DFT results

PET-MAD-S 1.6 (machine-learned potential) gives Se-site I (ISe) (site 2 of 4) in Mo3TiSe8 (space group P-6m2, hexagonal) (site fraction 1/24) (remark: doubtful: it includes the strain energy of another functional's geometry) a ΔE_sub of 1.29 eV.
DFT-LDA predicts that a neutral Ge-on-Au antisite (next to 11 Au and 1 Ge) in Au8Ge (space group I4/mmm) (27-atom cell, Ge-rich) (remark: doubtful: it includes the strain energy of another functional's geometry) has a formation enthalpy of 0.08 eV.
GGA-PBEsol gives Mo-site Fe (FeMo) in CrMo2W (space group P4/mmm, tetragonal) (site fraction 1/16) a ΔE_sub of 0.55 eV.
BEEF-vdW predicts that Ba-site Sr (SrBa) in MnBaCO3F2 (space group P63/m, hexagonal) (site fraction 1/6) has a total magnetic moment per cell of 30 μB and a largest local magnetic moment (spin contribution) of 4.524 μB.
r2SCAN meta-GGA predicts that Na substituting for K in CsKZnSn (space group Amm2) (1 in 8) has a ΔE_sub of 0.30 eV.
HSE06 hybrid DFT gives AuNa3O2 (space group P42/mnm, tetragonal) a heat of formation of -1.07 eV per atom.
GGA-PBEsol gives a neutral Mg vacancy (VMg) (site 2 of 2) in HgCd3Mg2Te6 (space group P3m1, trigonal) (36-atom cell, μi = μi(pure element)) a formation enthalpy of 3.57 eV.
GGA-PBEsol predicts that the (100) surface of Y2Pd2Al (space group P4/mbm) (11.1 Å film) has a γ_surf of 1.49 J/m².
optB86b-vdW gives Al3Zn2Y3 (space group Cmcm, orthorhombic) an electronic density of states near the Fermi level (within about 0.4 eV) of 0.706 states/eV per atom.
PET-OMAD-S (machine-learned potential) gives Ba3Zn2Sn4 (space group C2/m) a volume of 31.5 Å³ per atom.
HISS gives the (010) facet of Pb3MgS3Se (space group Cm, monoclinic) (4.1 Å thin film) an E_vac − E_VBM of 5.69 eV.
r2SCAN meta-GGA gives the (100) facet of Al3Ga2Mg2 (space group C2/m, monoclinic) (9.4 Å thin film) an electron work function of 4.08 eV.
GGA-PBEsol predicts that In2AlN2P (space group Imm2, orthorhombic) has an isotropic shear modulus μ (Hill approximation) of 51.77 GPa, an E_VRH of 135.4 GPa, an isotropic Poisson ratio (VRH) of 0.307, a longitudinal sound speed in the polycrystalline material of 5.934 km/s, a polycrystalline transverse sound velocity of 3.130 km/s and an elastic-constant Debye temperature TD of 409.0 K.
HSE06 hybrid DFT gives CsGeSbBr6 (space group P312, trigonal) a calculated VBM–CBM gap of 3.45 eV.
HSEsol predicts that In-site Ge (GeIn) in InPdPtSc (space group F-43m, cubic) (site fraction 1/8) has an electronic density of states near the Fermi level (within about 0.4 eV) of 0.366 states/eV per atom.
optB86b-vdW predicts that a neutral Hf vacancy (VHf) (next to 6 Te) in ZrHfSe2Te2 (space group P3m1, trigonal) (48-atom cell, μi = μi(pure element)) (remark: doubtful: it includes the strain energy of another functional's geometry) has a formation enthalpy of 4.31 eV.
r2SCAN meta-GGA predicts that Ni-site Pd (PdNi) (site 4 of 4) in Ni4Co7Ru (space group P3m1, trigonal) (Pd doping level: 8.33%) has an electronic density of states near the Fermi level (within about 0.4 eV) of 0.890 states/eV per atom, a spin polarization near the Fermi level of -54.13 %, a total magnetic moment per cell of 45.48 μB and a largest local magnetic moment (spin contribution) of 1.947 μB.
HSE12s predicts that the (001) surface of Sc3Au2Ga4 (space group C2/m) (21.9 Å film) has an electronic density of states near the Fermi level (within about 0.2 eV) of 0.339 states/eV per atom.
HSE06 hybrid DFT gives the (110) facet of FeWV2 (space group Fm-3m, cubic) (4.2 Å thin film) an electronic density of states near the Fermi level (within about 0.2 eV) of 0.782 states/eV per atom.
BEEF-vdW predicts that AlNiCu2Te4 (space group I-42m, tetragonal) has a volume of 27.0 Å³ per atom.
N12 predicts that Au6Rb4Cs2SbAs3 (space group Pm, monoclinic) (remark: doubtful) has a hole conductivity effective mass (directional harmonic mean) of 0.582 m_0.
GGA-PBEsol predicts that La-site Sr (SrLa) (next to 6 La, 2 Mg and 6 Zn) in ordered Mg0.25Zn0.75La (space group Pmmm, orthorhombic) (site fraction 1/16) has an electronic density of states near the Fermi level (within about 0.4 eV) of 0.947 states/eV per atom.
N12 gives Bi substituting for Sn in Zr6IrSn2 (space group P-62m) (1 in 6) an electronic density of states near the Fermi level (within about 0.4 eV) of 0.985 states/eV per atom.
HSEsol gives Cr2NbWC3 (space group Cm, monoclinic) a calculated VBM–CBM gap of 0.00 eV.